Calculated properties

NaTa$_3$N$_4$ (space group P-3m1) / r2SCAN+rVV10 / K$_0$ 215 GPa
Sr$_{10}$PbBi$_4$HfO$_{24}$ (space group P-1) / r2SCAN / K$_0$ 117 GPa
Cd$_5$SeS$_4$ (space group I4/m) / r2SCAN / K$_0$ 79 GPa
Cs$_2$Rb$_2$BaSrTh$_2$O$_8$ (space group Pma2) / r2SCAN / K$_0$ 63 GPa